Computed values

1. (2×1)-reconstructed silicon (100) surface with one bromine atom bonded to each dimer atom, one impact of a neutral 25 eV Ar atom, incident along the normal, aimed at a point 0.1 Å from the highest Si atom, on a line that passes 0.77 Å from Br 2.1 Å above the top and 0.10 Å from Si at the top, slab at 0 K: r²SCAN (remark: not checked against measurements; one trajectory, not a mean) E_final − E_initial (relaxed slab + outgoing species at rest vs. untouched slab + free projectile) 3.92 eV